{"formula": "dissociation of adsorbed MoO2Cl2 into adsorbed MoO2Cl and Cl on NH-precovered Mo(321) (12.6 NH per nm²)", "case": "surface cell area 1.11 nm²", "xc": "r2SCAN+rVV10//rev-vdW-DF2", "remark": "the same calculation in rev-vdW-DF2 missed its lab check on clean surfaces' barriers; the saddle has no imaginary mode on a rigid slab", "apparent activation energy relative to the gas-phase reactant [eV]": -3.85}